DFT results

Q: What does LAK on r2SCAN geometries give for a Zn atom (bonded to 4 O and 1 H; to 5 O without the defect; 1.92 Å from the defect) at an O vacancy holding one H (charge +1; as H on metal; the missing O was bonded to 2 Ga and 1 Zn; nearest metals Ga at 1.7 Å, Zn at 2.0 Å, Ga at 2.5 Å, Zn at 2.9 Å and Ga at 3.1 Å) in amorphous gallium zinc oxide with an atomic Ga:Zn ratio of 2:1 (remark: such values missed their lab check; a learned potential made the glass; includes a lasting rearrangement of the glass)?
A: The ⁶⁷Zn quadrupolar coupling constant C_Q is 22.3 MHz.

Q: What does LAK on r2SCAN geometries give for a Zn atom (bonded to 4 O; 3.73 Å from the defect) at an O vacancy with one H 4.4 Å away (charge +1; as H on metal; the missing O was bonded to 2 Ga and 1 Zn; the metals nearest to the vacant site are Ga at 1.8 Å, Ga at 2.0 Å, Zn at 2.7 Å, Zn at 2.9 Å and Zn at 3.2 Å) in a-InGaZnO4 obtained at a quenching rate of 3 K ps⁻¹ (remark: such values missed their lab check; a learned potential made the glass)?
A: The ⁶⁷Zn quadrupolar coupling constant C_Q is -22.2 MHz.

Q: What does rev-vdW-DF2 give for gaseous Cr(C10H16Si)(CO)3 (C10H16Si has SMILES Cc1ccc([Si](C)(C)C)cc1) (from the P21/c polymorph, 4 formula units per primitive cell)?
A: The permanent electric dipole moment (μ) is 5.94 D and the average Cr–C bond length is 2.085 Å.

Q: What does r²SCAN give for an O atom (bonded to 1 Ga and 3 Zn; 3.23 Å from the defect) at interstitial H (charge +1; as a hydroxyl; nearest metals Zn at 2.2 Å, Zn at 2.6 Å, Ga at 2.7 Å, Ga at 2.8 Å and In at 2.9 Å) in amorphous In-Ga-Zn oxide (In:Ga:Zn = 1:2:1) (remark: not checked against measurements; a learned potential made the glass; without the cell's charged background, about 0.2 eV higher per unit of positive charge; with the core hole its sign may differ)?
A: The initial-state ΔBE(O 1s) vs. the O mean in the defect-free film is 0.54 eV and the O 1s BE shift (initial state only, same atom, defective minus pristine) is 0.15 eV.

Task: estimate the HSE06 + one-dimensional multiphonon theory result for Fe on Si's site in 4H-SiC (P63mc) (on the hexagonal site of Si, net spin 5 μB at charge -1 and 4 μB at charge -2) (remark: such values missed their lab check badly, and real capture can be far faster).
Answer: direct multiphonon-emission cross section for conduction-band electron capture at 300 K, q = -1 9.3e-19 cm², direct multiphonon-emission cross section for conduction-band electron capture at 150 K, q = -1 2.7e-19 cm², direct multiphonon-emission cross section for conduction-band electron capture at 450 K, q = -1 1.5e-18 cm², direct multiphonon rate coefficient for electron capture at T = 300 K into the defect with initial charge q = -1 1.8e-11 cm³/s and local Arrhenius activation energy of the electron-capture cross-section σ_n at about 300 K, trap charge -1 before capture 0.04 eV

Q: What does HSE06 on r2SCAN geometries give for an O atom (bonded to 2 In and 1 Ga; 3.32 Å from the defect) at an O vacancy (charge 0; the missing O was bonded to 1 In and 2 Ga; nearest metals Ga at 1.5 Å, Ga at 1.7 Å, In at 2.7 Å, Ga at 3.3 Å and Zn at 3.6 Å) in amorphous indium gallium zinc oxide with an atomic ratio of In:Ga:Zn = 3:2:1 (remark: such values missed their lab check; a learned potential made the glass)?
A: The ¹⁷O quadrupole coupling constant (C_Q) is 5.73 MHz.

Q: What does r²SCAN give for substitutional Si on the In site next to substitutional Zn on the In site in bixbyite indium oxide (charge 0, C1 symmetry, local vibrational mode: the 2nd highest of 4 found about its light atoms, mainly a stretch of O-Si) (remark: the structure may be metastable in r2SCAN)?
A: The mode kinetic energy fraction on O at 1.69 Å from the defect Si atom (higher value of 2 such neighbors) is 0.54, the mode kinetic energy fraction on the defect Si is 0.21, the mode kinetic energy fraction on O at 1.69 Å from the defect Si atom (lower value of 2 such neighbors) is 0.18, the mode kinetic energy fraction on O at 1.66 Å from the defect's Si is 0.03 and the tilt of the defect Si atom's oscillation direction away from ⟨110⟩ is 16 degrees.

Task: estimate the HSE result for a substitutional Se on the site of a threefold N with two Ga and one Al neighbours, near the SiO2/polar Al0.25Ga0.75N interface (N-face Al0.25Ga0.75N(000-1)/SiO2, interface no. 2, 1.1 Å on the Al0.25Ga0.75N side) (remark: one site in one model; one charge is only metastable; its depth differs with its charge; this method missed its lab check).
Answer: defect transition level (+2/+1) above E_V of Al0.25Ga0.75N -0.04 eV

Task: estimate the LC-ωPBE-D3(BJ)/SMD//B3LYP-D4 result for neutral hydrolysis of the Zr–N bond of ZrF3-NHZr(OH)3 (a model cluster for the oxidized zirconium nitride surface) in water (hydrolysis in pure water, 3 additional explicit water molecules) (remark: this method missed its lab check; includes the metal's uptake of water; the metal may hold too few waters; forms with a further bridge, which can be much lower, were left out).
Answer: G(TS) − ΣG(isolated reactants) for Zr–N bond cleavage at 25 °C -116.7 kJ/mol

Q: What does LAK on r2SCAN geometries give for InAlP2 in the P-4m2 structure with 3.12% substitution of Al by Be (3.4×10²⁰ cm⁻³) (ordered alloy, periodic dopants in charge state q = 0, undoped lattice parameters from r2SCAN, w/o SOC) (remark: not checked against measurements)?
A: The shift of the valence band maximum on doping, referenced to the host atomic cores is 0.052 eV, the valence-band-edge spectral weight after doping is 97 %, the Be character at the top of the valence band is 0.4 %, the change in CBM energy due to doping, with the host atom cores as reference is 0.034 eV, the spectral weight P_Km(k) of the conduction band edge state is 100 % and the fraction of the conduction band edge state on beryllium is 0.2 %.

Task: estimate the DD-RSH-CAM result for substitutional Ir on the Zn site in sphalerite (zinc sulfide) (remark: spin-orbit coupling matters here, and is left out; less sure for a partly filled d or f shell).
Answer: (+1/+2) charge transition level above the VBM 0.58 eV, (+1/+2) charge transition level below the CBM 3.51 eV, (0/+1) charge transition level above the VBM 1.18 eV, donor ionization energy (0/+1) 2.92 eV, acceptor ionization energy (-1/0) 3.09 eV and (-1/0) charge transition level below the CBM 1.01 eV

Task: estimate the r2SCAN on HSE06 geometries result for substitutional Sr on the Zr site next to substitutional Ta on the Zr site in monoclinic zirconia (P21/c) (charge -2, spin 1/2, about C1 symmetry, nucleus: O with 1 Ta at 2.04 Å and 2 Zr at 2.09 to 2.15 Å, 2.04 Å from the atom with the most spin) (remark: in a test radical the isotropic part was over 25% off the all-electron value).
Answer: isotropic hyperfine interaction with the oxygen-17 nucleus 0.15 MHz and anisotropic ¹⁷O hyperfine coupling constant b (A∥ = a + 2b) -2.42 MHz

Task: estimate the r2SCAN+rVV10 result for the band of the C-H stretch of CH2 bonded to C and Ru (the lower in wavenumber of 2 such; one mode per cell) at the reacting site after the step Pt(MeCp)Me3 → C9H15Pt* + H* (Pt(MeCp)Me3 dissociates at a C-H bond of the ring's methyl) on Ru(0001)-(2×2)-O (hcp hollow, 1/4 ML) (supercell cross-section 1.0 nm²) (remark: such values missed their lab check in r2SCAN+rVV10; the product may have lower forms).
Answer: harm. freq. 2972 cm-1, Morse-corrected vibrational frequency 2837 cm-1 and vibrational wavenumber in the harmonic approximation with hydrogen exchanged for deuterium 2166 cm-1

Task: estimate the r²SCAN result for an additional ruthenium atom in the amorphous SrTiO3 matrix (in charge state 0, mean value across supercells) (remark: a learned potential made the glass).
Answer: Bader net charge q_B of Ru at the top of the migration barrier 0.41 e, M_tot (migration transition state) 0.0 μB, closest-atom distance from Ru in the transition-state configuration for migration 2.04 Å and strain energy of the amorphous host at the migration saddle point 2.02 eV

Q: What does RPBE on rescaled PBEsol geometries give for the platinum (243) surface (Fm-3m) (off-cut from (111), not reconstructed) (remark: not checked against measurements)?
A: The specific surface energy is 1.44 J m-2.
Measurements on Pt (Fm-3m) find a mean surface energy of 2.28 J/m² (solid at melting point).

Task: estimate the PBE0-D3(BJ)/SMD//B3LYP-D4 result for Si-O bond breaking by acid hydrolysis (H3O⁺, aqueous) in the Si(CH3)(OH)2-OSiH3 cluster model of a low-dielectric-constant organosilicate (plus 4 explicit H2O, etchant conc. 1 M, proceeding associatively) (remark: this method missed its lab check; the change with temperature is unreliable; probably too high, as the hydronium must stay beside the bond).
Answer: log10 k (Eyring, per bond, k in s⁻¹, 80 °C, 1 M etchant) -1.0 and log10 k (Eyring, per bond, k in s⁻¹, 160 °C, 1 M etchant) -0.3